Calculated properties

Within SG4, nitrogen at the carbon position (next to 6 Zr) in HfZr3C2 in #164 (1/12 substitution) (remark: doubtful: the average over energy may be far from the value at the Fermi level itself, and can even change the other way) is found to have a density of states N(E) averaged over approximately E_F ± 0.4 eV of 0.800 states/eV per atom. trinickel boride in #82 was studied in hybrid DFT (HSE06), where its density of states N(E) averaged over approximately E_F ± 0.4 eV equals 0.458 states/eV per atom. Within DFT-PBEsol, phosphorus at the silicon position (site 1 of 4) in TiSi4TaC6 in #156 (1/16 substitution) is found to have a density of states N(E) averaged over approximately E_F ± 0.4 eV of 0.179 states/eV per atom. Within DFT-PBEsol, Y4Ir3Au in P4/mmm is found to have a density of states N(E) averaged over approximately E_F ± 0.4 eV of 0.502 states/eV per atom. Antimony at the titanium position in C15 TiCr2 (1/8 substitution) was studied in DFT-PBEsol, where its density of states N(E) averaged over approximately E_F ± 0.4 eV equals 0.680 states/eV per atom. Co8Fe3Ru3Ni2 in #42 was studied in hybrid DFT (HSE06), where its density of states N(E) averaged over approximately E_F ± 0.4 eV equals 0.378 states/eV per atom, its spin polarization near the Fermi level equals -32.81 % and its highest spin moment of any atom equals 3.202 μB. Within HISS, a neutral hafnium antisite on the tellurium site (site 3 of 3) in HfSeTe in #8 (27 atoms per supercell) is found to have a density of states N(E) averaged over approximately E_F ± 0.4 eV of 0.337 states/eV per atom. Within hybrid DFT (HSE06), gold at the aluminum position in CsCl-type cobalt aluminide (1/16 substitution) is found to have a density of states N(E) averaged over approximately E_F ± 0.4 eV of 0.159 states/eV per atom. Within MS-PBEl, Fe5Si3 in #193 is found to have a density of states N(E) averaged over approximately E_F ± 0.4 eV of 0.618 states/eV per atom, a spin polarization near the Fermi level of -45.07 % and a highest spin moment of any atom of 2.079 μB. In the lab, Fe5Si3 (P63/mcm) shows an ordered moment of 1.55 μB (D8_8 (Mn5Si3 type), for Fe, 0 K, 6g site). Within OFR2, a neutral missing rhodium atom in MgRh2Si in #225 (32 atoms per supercell) is found to have a density of states N(E) averaged over approximately E_F ± 0.4 eV of 0.306 states/eV per atom. Within GAM, Sc3PdO in #63 is found to have a density of states N(E) averaged over approximately E_F ± 0.4 eV of 0.859 states/eV per atom. platinum(10-10) in #194 (slab thickness = 9.5 Å) was studied in TM, where its density of states N(E) averaged over approximately E_F ± 0.4 eV equals 1.203 states/eV per atom.